DFT results

LaY<sub>3</sub>O<sub>6</sub> (space group #146), ε<sub>biax</sub> = -1.5% in the (0001) plane, all other strains zero; DFT-PBEsol; mean distance to the closest neighbouring atom 2.210 Å; shortest O nearest-neighbour distance 2.189 Å; longest O bond length in the first coordination shell 2.523 Å
ZrSn<sub>3</sub>C<sub>4</sub> (space group #215), uniaxially strained by +1.5% along [001], zero transverse strain; DFT-PBEsol; mean distance to the closest neighbouring atom 2.192 Å; shortest C nearest-neighbour distance 2.188 Å; longest C bond length in the first coordination shell 2.201 Å
PbMgSe<sub>2</sub> (space group #187), lattice parameters set to PbCdSe<sub>2</sub> values; PBE+D3(BJ); mean distance to the closest neighbouring atom 2.671 Å; average of the 3 shortest interatomic distances from the Mg site 2.522 Å
RuNiSi<sub>2</sub> (space group #4), ε<sub>biax</sub> = -3.6% in the (001) plane, all other strains zero; DFT-PBEsol; mean distance to the closest neighbouring atom 2.320 Å; shortest Ni nearest-neighbour distance 2.339 Å; longest Ni bond length in the first coordination shell 2.779 Å
AuScCl4 (space group C2/m), on the lattice of AuScBr4; PBE+D3(BJ); mean distance to the closest neighbouring atom 2.535 Å; d<sub>avg</sub> (Cl site to first-shell neighbours) 2.568 Å
RbCuTaN<sub>2</sub> (space group #115), lattice parameters set to RbCuVN<sub>2</sub> values; DFT-PBE; mean distance to the closest neighbouring atom 2.211 Å; average of the 4 shortest interatomic distances from the Ta site 2.048 Å
yttrium arsenide (YAs) (space group #225), lattice parameters set to YSb values; DFT-PBE; mean distance to the closest neighbouring atom 3.102 Å; average of the 6 shortest interatomic distances from the As site 3.102 Å
CuO, sheet, on the lattice of SnO; DFT-PBE; mean distance to the closest neighbouring atom 1.944 Å; geometric thickness (center to center of the outermost atoms) 0.548 Å; average of the 4 shortest interatomic distances from the Cu site 1.944 Å